Computed values

Crystal  Space group  System  Theory  Result
Co2ZrGe2  I4/mmm  -  r2SCAN meta-GGA  enthalpy of formation -0.45 eV/atom
delafossite copper aluminum oxide  R-3m  -  AM05  average electron effective mass 0.69 m₀
Ga4Se4TeS  Imm2  1 + 1 superlattice  HSE06 hybrid DFT  enthalpy of formation -0.67 eV/atom
RuWO4  Cmmm  1 + 1 superlattice  WC  volume per atom 10.8 Å³ per atom